Calculated properties

We ran TASK on substitutional S on the O site near the interface of amorphous HfO2 on monolayer WS2 (d = 0.7 Å from interface 1 into a-HfO2, local coordination 2 × Hf) (remark: one site in one model; a metastable level in HSE06; not converged with the cell's size; the same calculation in HSE06 missed its lab check) and found that its thermodynamic charge transition level ε(+2/+1) relative to the valence band maximum of monolayer WS2 is 1.20 eV.